clean TiN(100), C atom (bonded to O, and to Ti of the surface) of intact adsorbed CO, coverage 0.86 per nm² | r2SCAN+rVV10 | bond length C-O: 1.14 Å | bond length C-Ti (to the surface): 2.14 Å | height above the adsorbate-free surface's top heavy atom: 2.1 Å
an isolated pair of neutral Rb and Re atoms, lowest electronic state found, spin-unrestricted | scalar-relativistic ωB97M-V (remark: unlike r2SCAN's) | net number of unpaired spins (1.6 Å apart): 2 | net number of unpaired spins (1.8 Å apart): 2
a-SiO₂ with OH:Si = 1:6 (Si₃₆O₇₅H₆ cell), one Ar atom, at one cell's bottleneck, in a ring of 12 Si and 12 O atoms, centred 2.28 Å from the nearest atom of the undisturbed glass, closest contact Ar to O 2.77 Å | PBE0-D3(BJ) on r2SCAN+rVV10 geometries (remark: not checked against measurements; the glass is a bond-switching model) | barrier to permeation (highest point of the easiest path through the glass, relative to the free gas): 0.47 eV | barrier to diffusion (highest point of the easiest path through the glass, relative to the lowest site): 0.74 eV
free-standing (011) slab of polar orthorhombic (Pca21) HfO₂ with 8 cation layers, polar axis c, with 1 × (O added as a peroxide) on each face per 37 Å² cell | HSE06 on r2SCAN+rVV10 geometries (remark: not checked against measurements; includes the effect of the field from its faces' net charge; it may have no barrier to the lower form; rough, as the bare film leaves this phase; only metastable) | energy change from the bare film (per O added as a peroxide, taking up O2, negative if favorable): 1.205 eV
V_O in TiN(001)/m-HfO₂(010)/TiN(001) with 7.5 additional O/nm², 4.6 Å from the electrode's outer plane at interface 1, in the monoclinic HfO2, at a site bonded to 4 Hf, 9.4×10¹³ per cm² | LAK (remark: one site in one model; only metastable here; not checked against measurements) | formation energy at the electrode's Fermi level (against O2 molecules): 6.12 eV | scavenging energy to move this site's O into the electrode (negative if favourable) (on an inner site of the electrode's N, which is pushed towards the interface or into it): 5.55 eV | scavenging energy to move this site's O into the electrode (negative if favourable) (in a vacancy of N that the electrode already has): 0.93 eV | energy to move this site's O to the nearer interface (negative if favourable): 3.87 eV
gaseous P(vinyl)2⁺, singlet, cation of: divinylphosphorus | ωB97X-D3(BJ) | Hirshfeld charge on the P atom: 0.44 e | Hirshfeld charge on each vinyl ligand: 0.28 e
MoOI4 adsorbed on Mo(321) | rev-vdW-DF2 (remark: this method missed its lab check; some starts fell apart, so it may be short-lived) | adsorption energy (negative if bound): -8.48 eV | formation energy (against Mo(s), HI(g), H2O(g) and H2(g)): -9.46 eV
electron-impact fragmentation of YBr₂(NH₂) gas into the cation YBr(NH₂)⁺ and the atomic anion Br⁻ | PBE0-D3(BJ)//ωB97X-D3(BJ) (remark: not checked against measurements) | thermochemical threshold energy at 0 K: 7.42 eV
monoclinic gallium sesquioxide, Ga-site Mg adjacent to an O vacancy, charge 0, spin 1/2, on the O site with 3 Ga at a mean 1.91 Å and the Ga site with 6 O at a mean 2.00 Å, about C1 symmetry, nucleus: O with 3 Ga at 1.84 to 1.95 Å, 1.84 Å from the atom with the most spin | HSE06 (remark: this charge is never the stable one) | principal ¹⁷O hyperfine value (smallest in size): -37.9 MHz | principal ¹⁷O hyperfine value (middle in size): -38.5 MHz | principal ¹⁷O hyperfine value (largest in size): -68.8 MHz | core-polarization part of the isotropic ¹⁷O hyperfine coupling: 7.55 MHz
the gas-phase dissociative electron attachment e⁻ + GaClI → GaI + Cl⁻ | CCSD(T)//ωB97X-D3(BJ) (remark: not checked against measurements) | thermochemical threshold energy at 0 K: -1.39 eV
Au(111) with 0.9 Br per nm² on its terrace, etch step *Au + *Br → AuBr(g) (the Au is an adatom, and takes Br from the terrace), 1.16 nm² cell | r2SCAN+rVV10 (remark: another form of the site takes a further ligand with no barrier) | zero-point correction to the reaction energy (to the separated products): -0.02 eV
added Na atom in a-TiSi₂O₆, Fermi level at mid-gap | DD-PBE0 on r2SCAN geometries (remark: not checked against measurements; a learned potential made the glass) | most stable charge state: 1 e
CH₂CHCCH adsorbed on the NiSi (010) facet terminated by nickel and silicon (b axis shortest, c axis longest) | RPBE//rev-vdW-DF2 (remark: the same calculation in rev-vdW-DF2 missed its lab check on binding energies) | harmonic free energy of adsorption at 10 Pa (200 °C): -0.76 eV | harmonic free energy of adsorption at 10 Pa (300 °C): -0.44 eV | harmonic free energy of adsorption at 10 Pa (400 °C): -0.13 eV
iridium (Fm3̄m), freestanding 0.27-nm-thick (110)-oriented thin film, 2 atomic layers, 300 K, current along [001] | PBEsol + non-self-consistent spin-orbit coupling on rescaled r2SCAN geometries (remark: not checked against measurements) | ballistic conductance per width: 3.89 G₀/nm | ballistic conductance per cross-sectional area: 1.11 ×10¹⁵ S/m² | ratio to the bulk's ballistic conductance per area: 0.570 | ratio to the bulk's conductivity (at the same constant relaxation time): 0.253
Ru(0001), with a full layer of H in fcc hollows, aniline adsorbed, 1.01 nm² cell, gas at 10 Pa | transition-state theory on rev-vdW-DF2//r2SCAN+rVV10 (remark: not checked against measurements) | log10 of the equilibrium fractional coverage by the intact molecule, ignoring reactions (250 °C): -6.7
alpha-Al2O3 (R-3c), vacancy of Al, net spin 2 μB at charge +1 and 3 μB at charge 0, in a metastable form at charge +1 | r2SCAN (remark: may be a broken-symmetry spin state; the spin is unsure; such energies were too low in their lab check) | vertical emission energy if radiative (electron capture at charge +1): 6.18 eV | vertical photoionization energy (hole release from charge +1): 0.97 eV
the reaction CHC* → C2* + H* on N-terminated ε-TaN(10-11) | rev-vdW-DF2 (remark: not checked against measurements) | reaction energy (each species adsorbed separately): -0.42 eV
Nb4N5 (I4/m), r2SCAN structure | HSE06 | mean Fermi velocity: 9.27 ×10⁵ m/s
gaseous Al(C2H5)3 | RPBE//r2SCAN+rVV10 (remark: only r2SCAN+rVV10 has a lab check's verdict) | dimerisation energy (per dimer, negative if bound): -0.08 eV
low quartz (silicon(IV) oxide), Si-site As adjacent to Si-site Ge, charge 0, spin 1/2, about C1 symmetry, nucleus: O with 1 Si at 1.62 Å and 1 As at 1.74 Å, 1.74 Å from the atom with the most spin | HSE06 (remark: this charge is never the stable one) | net p spin on the atom (in its PAW sphere): 0.017 electrons
reaction between surface-bound MoF₆ and one hydrogen adatom that leaves MoF₅ and HF adsorbed on the Si-terminated (101̄1) face of hexagonal MoSi₂ | rev-vdW-DF2 (remark: this method puts whole depositions too far uphill; the surface itself rearranges) | reaction energy (each species adsorbed separately): 0.51 eV
low-density amorphous InGaZnO₄ (5.24 g/cm³), In atom (neighbours O at 2.10, 2.21, 2.27, 2.27, 2.27 and 2.43 Å; H at 2.31 Å; nearest metal Zn at 3.01 Å; 2.31 Å from the defect) at an O vacancy holding one H (charge 0; as H on metal; the missing O was bonded to 2 In and 1 Zn; nearest metals In at 1.8 Å, In at 1.9 Å, Zn at 2.2 Å, Zn at 2.5 Å and In at 3.5 Å) | LAK on r2SCAN geometries (remark: not checked against measurements; a learned potential made the glass; the isotropic part lacks core polarization; this form is never the stable one in HSE06) | isotropic ¹¹⁵In hyperfine coupling: 149 MHz | principal ¹¹⁵In hyperfine value (smallest in size): 146 MHz | principal ¹¹⁵In hyperfine value (middle in size): 146 MHz | principal ¹¹⁵In hyperfine value (largest in size): 156 MHz
intermediate of the gas-phase ligand exchange Al(CH3CH(CH3)O)(CH3)2 + BH3 → AlH(CH3CH(CH3)O)(CH3) + BH2CH3, singlet, with both the old and the new bonds | ωB97X-D3(BJ) | entropy at 298 K and 1 bar relative to the separated reactants: -179.5 J/(mol K) | Al-B distance (additional bond between the two reactants): 2.17 Å | Al-B Mayer bond order (additional bond between the two reactants): 0.34 | total Hirshfeld charge on the first reactant's atoms: 0.22 e
gaseous Ir(SiH3)(CO)3⁺, doublet, cation of: tricarbonyl(silyl)iridium | ωB97X-D3(BJ) | zero-point energy: 1.373 eV